DFT results

1. rhombohedral Ag<sub>6</sub>HfF<sub>12</sub> [No. 148]: r2SCAN phonon free energy F<sub>ph</sub>(50 K) 32 meV atom⁻¹, phonon free energy F<sub>ph</sub>(100 K) 27 meV atom⁻¹, phonon free energy F<sub>ph</sub>(200 K) 4 meV atom⁻¹, phonon free energy F<sub>ph</sub>(298 K) -29 meV atom⁻¹, phonon free energy F<sub>ph</sub>(600 K) -172 meV atom⁻¹, phonon free energy F<sub>ph</sub>(1000 K) -420 meV atom⁻¹
2. beta-SnSe: r2SCAN with spin–orbit coupling (remark: The undoped crystal's own electrons and holes change the coefficient by 10 μV/K or more up to 10¹⁸ per cm³ at 600 K and up to 10¹⁹ at 900 K, and the second set's often at heavier doping and lower temperature too. Those values hang on the gap, and on giving electrons and holes the same relaxation time. r2SCAN usually makes a gap too narrow. HSE06 gives these bands a gap of 0.45 eV) intrinsic conductivity normalised by the relaxation time τ at room temperature 0.0073 ×10¹⁸ per Ω m s, intrinsic conductivity normalised by the relaxation time τ at 600 K 0.34 ×10¹⁸ per Ω m s, intrinsic conductivity normalised by the relaxation time τ at 900 K 1.7 ×10¹⁸ per Ω m s
3. orthorhombic Sr<sub>3</sub>P<sub>4</sub> [No. 43], 300 K: r2SCAN+rVV10 phonon frequency below which 50% of the heat is carried 45 cm⁻¹, phonon frequency below which 90% of the heat is carried 94 cm⁻¹
4. BiTe2 [C2/m], holes: HSE06 with spin–orbit coupling Seebeck coefficient S at T = 900 K and doping concentration 1e+18 cm⁻³ 8 μV K⁻¹, Seebeck coefficient S at T = 900 K and doping concentration 1e+19 cm⁻³ 81 μV K⁻¹, Seebeck coefficient S at T = 900 K and doping concentration 1e+20 cm⁻³ 210 μV K⁻¹, Seebeck coefficient S at T = 900 K and doping concentration 1e+21 cm⁻³ 93 μV K⁻¹